{"formula": "Rb2NaCo(CN)6", "sg": "P21/c", "xc": "DFT (r2SCAN)", "bulk modulus divided by modulus of rigidity": 2.55, "longitudinal sound velocity [km/s]": 3.68, "transverse speed of sound [km/s]": 1.87, "mean sound speed [km/s]": 2.09, "θ_D [K]": 238, "minimum lattice contribution to the thermal conductivity [W/(m·K)]": 0.60}
{"formula": "Er4PdGa12", "sg": "Im-3m", "xc": "DFT (r2SCAN)", "remark": "metallic, and in good metals electrons carry most of the heat", "bulk modulus divided by modulus of rigidity": 1.49, "longitudinal sound velocity [km/s]": 4.43, "transverse speed of sound [km/s]": 2.63, "mean sound speed [km/s]": 2.91, "θ_D [K]": 330, "minimum lattice contribution to the thermal conductivity [W/(m·K)]": 0.78}
{"formula": "Ba5SbP2", "sg": "I4/mcm", "xc": "r2SCAN+rVV10", "bulk modulus divided by modulus of rigidity": 1.54, "longitudinal sound velocity [km/s]": 3.41, "transverse speed of sound [km/s]": 2.01, "mean sound speed [km/s]": 2.23, "θ_D [K]": 198, "minimum lattice contribution to the thermal conductivity [W/(m·K)]": 0.37}
{"formula": "α-MnC2O4·2H2O", "xc": "r2SCAN+U+rVV10", "bulk modulus divided by modulus of rigidity": 2.20, "longitudinal sound velocity [km/s]": 4.60, "transverse speed of sound [km/s]": 2.44, "mean sound speed [km/s]": 2.73, "θ_D [K]": 386, "minimum lattice contribution to the thermal conductivity [W/(m·K)]": 1.2}
{"formula": "Zr3CoNiAuAl3", "sg": "P-6", "xc": "DFT (r2SCAN)", "remark": "metallic, and in good metals electrons carry most of the heat", "bulk modulus divided by modulus of rigidity": 1.84, "longitudinal sound velocity [km/s]": 5.74, "transverse speed of sound [km/s]": 3.22, "mean sound speed [km/s]": 3.59, "θ_D [K]": 418, "minimum lattice contribution to the thermal conductivity [W/(m·K)]": 1.0}
{"formula": "BiScO3", "sg": "C2/c", "xc": "DFT (r2SCAN)", "bulk modulus divided by modulus of rigidity": 1.59, "longitudinal sound velocity [km/s]": 4.97, "transverse speed of sound [km/s]": 2.91, "mean sound speed [km/s]": 3.23, "θ_D [K]": 401, "minimum lattice contribution to the thermal conductivity [W/(m·K)]": 1.0}
{"formula": "AgBSe2", "sg": "C2/c", "xc": "r2SCAN+rVV10", "bulk modulus divided by modulus of rigidity": 1.80, "longitudinal sound velocity [km/s]": 2.85, "transverse speed of sound [km/s]": 1.61, "mean sound speed [km/s]": 1.79, "θ_D [K]": 198, "minimum lattice contribution to the thermal conductivity [W/(m·K)]": 0.46}
{"formula": "C18H28Cl4N4O10S2Zn", "sg": "P-1", "xc": "r2SCAN+rVV10", "bulk modulus divided by modulus of rigidity": 3.07, "longitudinal sound velocity [km/s]": 3.41, "transverse speed of sound [km/s]": 1.63, "mean sound speed [km/s]": 1.83, "θ_D [K]": 253, "minimum lattice contribution to the thermal conductivity [W/(m·K)]": 0.80}